First-principles data

At the HSE06 on r2SCAN+rVV10 geometries level, w-Zn0.500Mg0.500O with a 180° domain wall on (21-30) (IDB* structure, kink-kink separation 2.5 cells, kink-mediated wall motion using the existing kinks, one random occupation of 216 sites) (remark: not checked against measurements) shows a domain-wall energy of 143 mJ/m².
According to PBE0-D4//rev-vdW-DF2, solid In2(C10H22N2O2)(Me)4 (C10H22N2O2 has SMILES CC(C)(C)N([O-])CCN([O-])C(C)(C)C) (molecular crystal, space group C2/c, 2 formula units per primitive cell, hypothetical packing copied from the Ga analogue) (remark: the same calculation in rev-vdW-DF2 missed its lab check on differences between like compounds; the real compound may be bridged, and far less volatile) has a static-lattice sublimation energy of 104.6 kJ/mol, a Δ_subH at 298 K (approximated by static Δ_subE − 2RT) of 99.7 kJ/mol and a D4 vdW part of the vibrationless sublimation energy of 114.4 kJ/mol.
At the ωB97M-V/SMD//B3LYP-D4 level, the second transition state in the aqueous oxidation of the Si-H bond of Si(SiH3)F2-H (a cluster model of silicon) by HO2⁻ (3 further explicit waters, etchant at 1 mol/L, multistep oxidation; at this point: H-O forms, Si-H breaks, O-O breaks and H transfer) (remark: probably too high, as this functional overestimates saddles with a long O-O bond) shows a Wiberg bond index of the Si–H bond to the leaving group of 0.49, an IAO charge on the central Si atom of 1.45 e and an IAO-derived partial atomic charge on the H being displaced of -0.15 e.
According to r2SCAN+rVV10, O-deficient La-doped monoclinic Hf0.5Zr0.5O2 (P21/c), 6.25% of cations replaced by La, 1.56% of O sites vacant to balance the dopant and 3.12% more vacant and uncompensated (relaxed lattice parameters and positions (zero stress), one Hf15Zr15La2O61 SQS, no configurational averaging) has a β of 98.3 ° and a unit-cell volume per cation site of 34.95 Å³.